BaCo4Pt2 in C2/m, monoclinic
functional: r²SCAN
average volume per atom: 17.6 Å³/atom

CoMnFeCrN4 in Pmma
functional: r²SCAN
average volume per atom: 13.9 Å³/atom

CaBi2SiO6 in Pnma, orthorhombic
functional: r²SCAN
average volume per atom: 15.0 Å³/atom

V5O8 in Cc, monoclinic
functional: r²SCAN+U
average volume per atom: 10.6 Å³/atom